DFT results

| Compound | Case | Theory | Mean ΔE_RPA for complete H₂ loss [eV per molecule] |
|---|---|---|---|
| fluorite-type NbH₂ | reaction: emptying_H2 | the RPA on a reaction (on r2SCAN's orbitals) | 0.61 |